Simulation summary

DFT (PBEsol) gives the ordered In<sub>0.5</sub>Al<sub>0.5</sub>Se (11-20) surface (R3m) (film thickness 7.4 Å) an E<sub>surf</sub> of 0.28 J/m^2. DFT (r2SCAN) gives the IrRh<sub>3</sub> (110) surface (Pmmm) (film thickness 10.9 Å) an average nearest-neighbor distance of 2.651 angstrom, a height difference between the highest and lowest nuclei in the film of 8.750 angstrom and a shortest interatomic contact of 2.619 angstrom. DFT (r2SCAN) predicts that the point defect v<sub>S</sub> (q = 0) (next to 1 Cu, 2 In and 1 Sn) in AgCuIn<sub>2</sub>Sn<sub>2</sub>S<sub>8</sub> (Imm2) (calculated in a cell of 28 atoms) has a theoretical HOMO-LUMO gap of 0.000 eV. hybrid DFT (HSE06) predicts that the CoCuSn<sub>4</sub> (101) surface (P4/mmm) (film thickness 7.2 Å) (remark: doubtful: it includes the strain energy of another functional's geometry) has an E<sub>surf</sub> of 0.61 J/m^2. PET-MAD-S 1.6 (machine-learned potential) gives Ca<sub>2</sub>Zn<sub>3</sub>Al (P6<sub>3</sub>/mmc) a cell volume per atom of 19.9 Å3/atom. PET-OMat-S (machine-learned potential) predicts that Ti<sub>5</sub>V<sub>7</sub> (P-3m1) has an elastic stiffness c44 of 7.75 GPa, a ν (Hill average) of 0.444, a polycrystalline longitudinal elastic wave velocity v<sub>l</sub> of 5.125 km s⁻¹, a transverse elastic wave velocity in the polycrystal of 1.631 km s⁻¹ and a θ<sub>D</sub> from elastic constants of 223.0 K. r2SCAN+rVV10 gives LaOH (F-43m) a theoretical band-gap energy of 3.89 eV. PET-MAD-S 1.6 (machine-learned potential) predicts that the SrAl (10-10) surface (P6<sub>3</sub>/mmc) (film thickness 11.6 Å) has an E<sub>surf</sub> of 0.88 J/m^2. DFT (r2SCAN) predicts that CoCu2Al3 (P3m1) has a cell parameter a of 2.720 angstrom and a cell parameter along the c axis of 12.20 angstrom. vdW-DF-cx gives Ti<sub>4</sub>AlN<sub>3</sub> MAX phase (remark: doubtful: it includes the strain energy of another functional's geometry) a ΔE<sub>f</sub> of -1.84 eV atom⁻¹. DFT (PBEsol) gives TaNi<sub>4</sub>Ga (C2/m) a min. optical phonon freq. at Γ (imag. as negative) of 61.23 cm-1. DFT (r2SCAN) gives Ta<sub>5</sub>Nb<sub>2</sub>Co<sub>6</sub> (R-3m) a ΔE<sub>f</sub> of -0.15 eV atom⁻¹. r2SCAN+D3(BJ) predicts that NbTe2 (Cm) has a cell parameter a of 6.378 angstrom, a lattice parameter b of 3.682 angstrom, a cell parameter along the c axis of 7.184 angstrom, a theoretical density of 7.176 g/cm3, an average nearest-neighbor distance of 2.795 angstrom and a mean interatomic distance between tellurium and its 3 nearest neighbouring atoms of 2.796 angstrom. In the lab, NbTe2 (hexagonal) shows a density of 7.6 g/cm³ (298 K). DD-r2SCANH gives Ta substituting for Ti in Ruddlesden-Popper Sr2TiO4 (I4/mmm) (1 in 9) (remark: doubtful) a net spin magnetization integrated over the cell of 0.500 μB and a maximum atom-resolved spin moment of 0.079 μB. DFT (r2SCAN) gives the point defect Y<sub>Ti</sub> in Ti<sub>3</sub>Al (P6<sub>3</sub>/mmc) (1/18 substitution) a cell parameter a of 5.804 angstrom, a cell parameter along the c axis of 4.680 angstrom, an average of the 12 shortest interatomic distances from the doping site of 2.966 angstrom and a lattice volume change on a per-atom basis of 3.025 %. hybrid DFT (HSE06) predicts that KTlTe<sub>2</sub> (I4/mcm) has a CBM effective mass of 0.22 mₑ.